DFT results

At the HSE06 on r2SCAN geometries level, an O atom (bonded to 2 Ga and 1 Zn; to 1 In, 1 Ga and 1 Zn without the defect; 3.59 Å from the defect) at an O vacancy (charge 0; the missing O was bonded to 1 In and 2 Ga; nearest metals Ga at 1.9 Å, In at 2.2 Å, Ga at 3.0 Å, In at 3.0 Å and Zn at 3.5 Å) in amorphous InGaZnO4 (remark: such values missed their lab check; a learned potential made the glass; includes a lasting rearrangement of the glass) shows a quadrupole coupling C_Q of ¹⁷O of 5.55 MHz.